According to HSE06 on r2SCAN+rVV10 geometries, a freestanding (001)-oriented tetragonal ZrO2 (P42/nmc) thin film with a thickness of 6 cation layers (indexed with a = 3.6 Å, b = 3.6 Å, c = 5.2 Å, 1 × (O → NH) per 26 Å² on each surface) (remark: not checked against measurements; the bare film is only metastable; sensitive to the arrangement of H) has an ionisation energy change ΔIE from the bare film (bulk band-edge reference, two-face average) of -0.99 eV.
According to one-shot HSE06 on r2SCAN+rVV10 orbitals and geometries, a substrate-free HfO2 film 5 cation layers thick, cut parallel to the (-111) plane of the monoclinic P21/c crystal (O → NH substitution, 4 per 44 Å² on each side) (remark: not checked against measurements; sensitive to the arrangement of H) has an ionisation energy change ΔIE from the bare film (bulk band-edge reference, two-face average) of -2.39 eV.
At the one-shot HSE06 on r2SCAN+rVV10 orbitals and geometries level, a free-standing fluorite-type CeO2 (Fm-3m) nanosheet with (111) faces and 5 cation layers (O → NH substitution, 3 per 51 Å² on each side) (remark: not checked against measurements; sensitive to the arrangement of H) shows an ionisation energy change ΔIE from the bare film (bulk band-edge reference, two-face average) of -0.87 eV.